Computed values

r²SCAN+rVV10 predicts that K at the W position (K_{W}) in 2H-WS₂ has a Bader charge of the K atom in charge state 0 of 0.64 e and a Bader charge of the K atom in charge state -2 of 0.62 e. r2SCAN meta-GGA predicts that a K interstitial defect (Kᵢ) in 4H-SiC in P6₃mc (remark: this charge state isn't settled) has a Bader charge of the K atom in charge state -1 of 0.53 e. r2SCAN meta-GGA gives a K interstitial defect (Kᵢ) in polar orthorhombic HfO₂ in Pca2₁ (remark: the guest may have taken a host atom's site; this charge state isn't settled) a Bader charge of the K atom in charge state -3 of 0.76 e. r²SCAN+rVV10 gives K at the In position (K_{In}) in zinc-blende InP in F4̄3m a Bader charge of the K atom in charge state 0 of 0.76 e and a Bader charge of the K atom in charge state -2 of 0.72 e. r²SCAN+rVV10 predicts that a K interstitial defect (Kᵢ) in zinc-blende InAs in F4̄3m has a Bader charge of the K atom in charge state +1 of 0.65 e. r2SCAN meta-GGA gives interstitial K in Zn2SnO4 in P4122 a Bader charge of the K atom in charge state +1 of 0.76 e. r2SCAN meta-GGA predicts that interstitial K in beta-Si3N4 in P63/m has a Bader charge of the K atom in charge state +1 of 0.74 e. r2SCAN meta-GGA predicts that K at the Ga position (K_{Ga}) in cubic GaAs has a Bader charge of the K atom in charge state 0 of 0.72 e, a Bader charge of the K atom in charge state -1 of 0.71 e and a Bader charge of the K atom in charge state -2 of 0.70 e. r2SCAN meta-GGA gives a K interstitial defect (Kᵢ) in CuAu-ordered GaAlAs₂ in P4̄m2 (chemically ordered alloy) (remark: this charge state isn't settled) a Bader charge of the K atom in charge state -1 of 0.72 e. r2SCAN meta-GGA gives a K interstitial defect (Kᵢ) in ZrSiO₄ in I4₁/amd (remark: this charge state isn't settled) a Bader charge of the K atom in charge state -1 of 0.74 e. r2SCAN meta-GGA gives interstitial K in bixbyite In2O3 in Ia-3 a Bader charge of the K atom in charge state +1 of 0.73 e. r2SCAN meta-GGA gives a K interstitial defect (Kᵢ) in α-Al₂O₃ in R3̄c a Bader charge of the K atom in charge state +1 of 0.60 e. r2SCAN meta-GGA predicts that a K interstitial defect (Kᵢ) in ZrO₂ in P4₂/nmc has a Bader charge of the K atom in charge state +1 of 0.69 e and a Bader charge of the K atom in charge state 0 of 0.60 e. r2SCAN meta-GGA gives K on Si's site in diamond cubic Si in Fd-3m (remark: may be far off, from a poor partition) a Bader charge of the K atom in charge state 0 of 0.67 e and a Bader charge of the K atom in charge state -1 of 0.65 e.